Computed values

Compound & Functional & Remark & Result \\
\hline
amorphous Si66Ca34 oxynitride with 19% N & r2SCAN+rVV10 & a learned potential made the glass & phonon heat capacity C_v(100 K) in the harmonic approximation 0.268 J/g·K; phonon heat capacity C_v(150 K) in the harmonic approximation 0.421 J/g·K; phonon heat capacity C_v(200 K) in the harmonic approximation 0.543 J/g·K; phonon heat capacity C_v(250 K) in the harmonic approximation 0.642 J/g·K; phonon heat capacity C_v(300 K) in the harmonic approximation 0.723 J/g·K; phonon heat capacity C_v(400 K) in the harmonic approximation 0.841 J/g·K \\
glassy B0.53Mg0.47OxNy (N/(N+O) = 0.29) & r2SCAN+rVV10 & a learned potential made the glass & phonon heat capacity C_v(100 K) in the harmonic approximation 0.303 J/g·K; phonon heat capacity C_v(150 K) in the harmonic approximation 0.496 J/g·K; phonon heat capacity C_v(200 K) in the harmonic approximation 0.660 J/g·K; phonon heat capacity C_v(250 K) in the harmonic approximation 0.795 J/g·K; phonon heat capacity C_v(300 K) in the harmonic approximation 0.906 J/g·K; phonon heat capacity C_v(400 K) in the harmonic approximation 1.07 J/g·K \\
amorphous La50Ta19Hf17Bi14 oxide & r2SCAN+rVV10 & a learned potential made the glass & phonon heat capacity C_v(500 K) in the harmonic approximation 0.331 J/g·K; phonon heat capacity C_v(600 K) in the harmonic approximation 0.340 J/g·K \\
glassy As31Ge27Te42 & r2SCAN+rVV10 & a learned potential made the glass & phonon heat capacity C_v(500 K) in the harmonic approximation 0.255 J/g·K; phonon heat capacity C_v(600 K) in the harmonic approximation 0.256 J/g·K \\
glassy SiOxNy (N/(N+O) = 0.16) & r2SCAN+rVV10 & a learned potential made the glass; the cells have voids & phonon heat capacity C_v(100 K) in the harmonic approximation 0.236 J/g·K; phonon heat capacity C_v(150 K) in the harmonic approximation 0.387 J/g·K; phonon heat capacity C_v(200 K) in the harmonic approximation 0.517 J/g·K; phonon heat capacity C_v(250 K) in the harmonic approximation 0.629 J/g·K; phonon heat capacity C_v(300 K) in the harmonic approximation 0.723 J/g·K; phonon heat capacity C_v(400 K) in the harmonic approximation 0.868 J/g·K \\
melt-quenched amorphous Co9Fe65Hf20Si6 & r2SCAN & a learned potential made the glass & phonon heat capacity C_v(100 K) in the harmonic approximation 0.182 J/g·K; phonon heat capacity C_v(150 K) in the harmonic approximation 0.238 J/g·K; phonon heat capacity C_v(200 K) in the harmonic approximation 0.266 J/g·K; phonon heat capacity C_v(250 K) in the harmonic approximation 0.281 J/g·K; phonon heat capacity C_v(300 K) in the harmonic approximation 0.291 J/g·K; phonon heat capacity C_v(400 K) in the harmonic approximation 0.300 J/g·K \\
amorphous Al39Si31Hf21Zr9 oxide & r2SCAN+rVV10 & a learned potential made the glass & phonon heat capacity C_v(100 K) in the harmonic approximation 0.174 J/g·K; phonon heat capacity C_v(150 K) in the harmonic approximation 0.278 J/g·K; phonon heat capacity C_v(200 K) in the harmonic approximation 0.366 J/g·K; phonon heat capacity C_v(250 K) in the harmonic approximation 0.438 J/g·K; phonon heat capacity C_v(300 K) in the harmonic approximation 0.494 J/g·K; phonon heat capacity C_v(400 K) in the harmonic approximation 0.573 J/g·K \\
glassy B37Si8Ta5W50 & r2SCAN & a learned potential made the glass & phonon heat capacity C_v(500 K) in the harmonic approximation 0.212 J/g·K; phonon heat capacity C_v(600 K) in the harmonic approximation 0.218 J/g·K \\
melt-quenched amorphous Hf0.8Fe0.2 & r2SCAN & a learned potential made the glass & phonon heat capacity C_v(500 K) in the harmonic approximation 0.160 J/g·K; phonon heat capacity C_v(600 K) in the harmonic approximation 0.161 J/g·K \\
amorphous Fe60Co29Nb11 & r2SCAN & a learned potential made the glass; some cells are partly ordered & phonon heat capacity C_v(500 K) in the harmonic approximation 0.399 J/g·K; phonon heat capacity C_v(600 K) in the harmonic approximation 0.402 J/g·K \\
an amorphous solid of 77.6% SiO2, 22.4% Na2O by moles & r2SCAN+rVV10 & a learned potential made the glass & phonon heat capacity C_v(100 K) in the harmonic approximation 0.341 J/g·K; phonon heat capacity C_v(150 K) in the harmonic approximation 0.502 J/g·K; phonon heat capacity C_v(200 K) in the harmonic approximation 0.627 J/g·K; phonon heat capacity C_v(250 K) in the harmonic approximation 0.727 J/g·K; phonon heat capacity C_v(300 K) in the harmonic approximation 0.808 J/g·K; phonon heat capacity C_v(400 K) in the harmonic approximation 0.930 J/g·K \\
glassy Si0.7Al0.3OxNy (N/(N+O) = 0.15) & r2SCAN+rVV10 & a learned potential made the glass & phonon heat capacity C_v(100 K) in the harmonic approximation 0.237 J/g·K; phonon heat capacity C_v(150 K) in the harmonic approximation 0.395 J/g·K; phonon heat capacity C_v(200 K) in the harmonic approximation 0.531 J/g·K; phonon heat capacity C_v(250 K) in the harmonic approximation 0.646 J/g·K; phonon heat capacity C_v(300 K) in the harmonic approximation 0.742 J/g·K; phonon heat capacity C_v(400 K) in the harmonic approximation 0.885 J/g·K \\
amorphous Si53Mg30Al17 oxide & r2SCAN+rVV10 & a learned potential made the glass & phonon heat capacity C_v(100 K) in the harmonic approximation 0.272 J/g·K; phonon heat capacity C_v(150 K) in the harmonic approximation 0.440 J/g·K; phonon heat capacity C_v(200 K) in the harmonic approximation 0.579 J/g·K; phonon heat capacity C_v(250 K) in the harmonic approximation 0.693 J/g·K; phonon heat capacity C_v(300 K) in the harmonic approximation 0.786 J/g·K; phonon heat capacity C_v(400 K) in the harmonic approximation 0.920 J/g·K \\
glassy Ge22Sb22Se24Te32 & r2SCAN+rVV10 & a learned potential made the glass & phonon heat capacity C_v(100 K) in the harmonic approximation 0.190 J/g·K; phonon heat capacity C_v(150 K) in the harmonic approximation 0.215 J/g·K; phonon heat capacity C_v(200 K) in the harmonic approximation 0.226 J/g·K; phonon heat capacity C_v(250 K) in the harmonic approximation 0.232 J/g·K; phonon heat capacity C_v(300 K) in the harmonic approximation 0.235 J/g·K; phonon heat capacity C_v(400 K) in the harmonic approximation 0.239 J/g·K \\
glassy Si0.85Ca0.15OxNy (N/(N+O) = 0.52) & r2SCAN+rVV10 & a learned potential made the glass & phonon heat capacity C_v(500 K) in the harmonic approximation 0.937 J/g·K; phonon heat capacity C_v(600 K) in the harmonic approximation 0.999 J/g·K \\
glassy B0.6Si0.4O1.7 & r2SCAN+rVV10 & a learned potential made the glass & phonon heat capacity C_v(500 K) in the harmonic approximation 1.10 J/g·K; phonon heat capacity C_v(600 K) in the harmonic approximation 1.19 J/g·K \\
amorphous Al67La33 oxide & r2SCAN+rVV10 & a learned potential made the glass & phonon heat capacity C_v(100 K) in the harmonic approximation 0.197 J/g·K; phonon heat capacity C_v(150 K) in the harmonic approximation 0.300 J/g·K; phonon heat capacity C_v(200 K) in the harmonic approximation 0.384 J/g·K; phonon heat capacity C_v(250 K) in the harmonic approximation 0.451 J/g·K; phonon heat capacity C_v(300 K) in the harmonic approximation 0.503 J/g·K; phonon heat capacity C_v(400 K) in the harmonic approximation 0.572 J/g·K \\
glassy Si0.87Sr0.13OxNy (N/(N+O) = 0.67) & r2SCAN+rVV10 & a learned potential made the glass & phonon heat capacity C_v(100 K) in the harmonic approximation 0.196 J/g·K; phonon heat capacity C_v(150 K) in the harmonic approximation 0.326 J/g·K; phonon heat capacity C_v(200 K) in the harmonic approximation 0.442 J/g·K; phonon heat capacity C_v(250 K) in the harmonic approximation 0.543 J/g·K; phonon heat capacity C_v(300 K) in the harmonic approximation 0.627 J/g·K; phonon heat capacity C_v(400 K) in the harmonic approximation 0.753 J/g·K \\
glassy As23Ge27S19Se31 & r2SCAN+rVV10 & a learned potential made the glass & phonon heat capacity C_v(500 K) in the harmonic approximation 0.360 J/g·K; phonon heat capacity C_v(600 K) in the harmonic approximation 0.363 J/g·K \\
glassy B26C65N9 (density 2.812 g/cm³) & r2SCAN+rVV10 & a learned potential made the glass & phonon heat capacity C_v(100 K) in the harmonic approximation 0.102 J/g·K; phonon heat capacity C_v(150 K) in the harmonic approximation 0.250 J/g·K; phonon heat capacity C_v(200 K) in the harmonic approximation 0.429 J/g·K; phonon heat capacity C_v(250 K) in the harmonic approximation 0.615 J/g·K; phonon heat capacity C_v(300 K) in the harmonic approximation 0.793 J/g·K; phonon heat capacity C_v(400 K) in the harmonic approximation 1.10 J/g·K \\
amorphous B55Si28H17 at 1.849 g/cm³ & r2SCAN+rVV10 & a learned potential made the glass & phonon heat capacity C_v(100 K) in the harmonic approximation 0.257 J/g·K; phonon heat capacity C_v(150 K) in the harmonic approximation 0.457 J/g·K; phonon heat capacity C_v(200 K) in the harmonic approximation 0.650 J/g·K; phonon heat capacity C_v(250 K) in the harmonic approximation 0.824 J/g·K; phonon heat capacity C_v(300 K) in the harmonic approximation 0.972 J/g·K; phonon heat capacity C_v(400 K) in the harmonic approximation 1.19 J/g·K \\
glassy Si0.84Ca0.09B0.07O1.875 & r2SCAN+rVV10 & a learned potential made the glass & phonon heat capacity C_v(100 K) in the harmonic approximation 0.270 J/g·K; phonon heat capacity C_v(150 K) in the harmonic approximation 0.419 J/g·K; phonon heat capacity C_v(200 K) in the harmonic approximation 0.545 J/g·K; phonon heat capacity C_v(250 K) in the harmonic approximation 0.650 J/g·K; phonon heat capacity C_v(300 K) in the harmonic approximation 0.739 J/g·K; phonon heat capacity C_v(400 K) in the harmonic approximation 0.875 J/g·K \\
glassy Hf0.35La0.25Y0.25Ti0.15O1.75 & r2SCAN+rVV10 & a learned potential made the glass & phonon heat capacity C_v(500 K) in the harmonic approximation 0.403 J/g·K; phonon heat capacity C_v(600 K) in the harmonic approximation 0.415 J/g·K \\
amorphous Si20In13Te67 & r2SCAN+rVV10 & a learned potential made the glass & phonon heat capacity C_v(100 K) in the harmonic approximation 0.171 J/g·K; phonon heat capacity C_v(150 K) in the harmonic approximation 0.196 J/g·K; phonon heat capacity C_v(200 K) in the harmonic approximation 0.210 J/g·K; phonon heat capacity C_v(250 K) in the harmonic approximation 0.217 J/g·K; phonon heat capacity C_v(300 K) in the harmonic approximation 0.222 J/g·K; phonon heat capacity C_v(400 K) in the harmonic approximation 0.228 J/g·K \\
glassy As5S30Si15Te50 & r2SCAN+rVV10 & a learned potential made the glass; the alloy has partly unmixed & phonon heat capacity C_v(100 K) in the harmonic approximation 0.198 J/g·K; phonon heat capacity C_v(150 K) in the harmonic approximation 0.232 J/g·K; phonon heat capacity C_v(200 K) in the harmonic approximation 0.254 J/g·K; phonon heat capacity C_v(250 K) in the harmonic approximation 0.268 J/g·K; phonon heat capacity C_v(300 K) in the harmonic approximation 0.277 J/g·K; phonon heat capacity C_v(400 K) in the harmonic approximation 0.289 J/g·K \\
glassy Al0.53Y0.47OxNy (N/(N+O) = 0.35) & r2SCAN+rVV10 & a learned potential made the glass & phonon heat capacity C_v(500 K) in the harmonic approximation 0.654 J/g·K; phonon heat capacity C_v(600 K) in the harmonic approximation 0.681 J/g·K \\
amorphous Si75Zr25 oxynitride with 62% N & r2SCAN+rVV10 & a learned potential made the glass & phonon heat capacity C_v(100 K) in the harmonic approximation 0.177 J/g·K; phonon heat capacity C_v(150 K) in the harmonic approximation 0.300 J/g·K; phonon heat capacity C_v(200 K) in the harmonic approximation 0.408 J/g·K; phonon heat capacity C_v(250 K) in the harmonic approximation 0.500 J/g·K; phonon heat capacity C_v(300 K) in the harmonic approximation 0.576 J/g·K; phonon heat capacity C_v(400 K) in the harmonic approximation 0.687 J/g·K \\
glassy Zn0.54Ge0.3W0.16O1.62 & r2SCAN+rVV10 & a learned potential made the glass & phonon heat capacity C_v(100 K) in the harmonic approximation 0.204 J/g·K; phonon heat capacity C_v(150 K) in the harmonic approximation 0.288 J/g·K; phonon heat capacity C_v(200 K) in the harmonic approximation 0.351 J/g·K; phonon heat capacity C_v(250 K) in the harmonic approximation 0.399 J/g·K; phonon heat capacity C_v(300 K) in the harmonic approximation 0.435 J/g·K; phonon heat capacity C_v(400 K) in the harmonic approximation 0.484 J/g·K \\
glassy Al0.59Ge0.41O1.705 & r2SCAN+rVV10 & a learned potential made the glass & phonon heat capacity C_v(100 K) in the harmonic approximation 0.213 J/g·K; phonon heat capacity C_v(150 K) in the harmonic approximation 0.345 J/g·K; phonon heat capacity C_v(200 K) in the harmonic approximation 0.457 J/g·K; phonon heat capacity C_v(250 K) in the harmonic approximation 0.548 J/g·K; phonon heat capacity C_v(300 K) in the harmonic approximation 0.619 J/g·K; phonon heat capacity C_v(400 K) in the harmonic approximation 0.719 J/g·K \\
glassy Ge18Sb20Se62 & r2SCAN+rVV10 & a learned potential made the glass & phonon heat capacity C_v(500 K) in the harmonic approximation 0.284 J/g·K; phonon heat capacity C_v(600 K) in the harmonic approximation 0.285 J/g·K \\
glassy La0.64Ti0.36O1.68 & r2SCAN+rVV10 & a learned potential made the glass & phonon heat capacity C_v(100 K) in the harmonic approximation 0.188 J/g·K; phonon heat capacity C_v(150 K) in the harmonic approximation 0.271 J/g·K; phonon heat capacity C_v(200 K) in the harmonic approximation 0.331 J/g·K; phonon heat capacity C_v(250 K) in the harmonic approximation 0.373 J/g·K; phonon heat capacity C_v(300 K) in the harmonic approximation 0.402 J/g·K; phonon heat capacity C_v(400 K) in the harmonic approximation 0.439 J/g·K \\
amorphous In14Sb10Te76 & r2SCAN+rVV10 & a learned potential made the glass & phonon heat capacity C_v(500 K) in the harmonic approximation 0.198 J/g·K; phonon heat capacity C_v(600 K) in the harmonic approximation 0.198 J/g·K \\